DFT results

We ran r²SCAN+D3(BJ) on SSeTe2Ti2 (space group Pm, monoclinic) (fixed Hf2SSeTe2 cell) (remark: without LO-TO splitting) and found that its highest zone-center phonon frequency is 301 cm-1.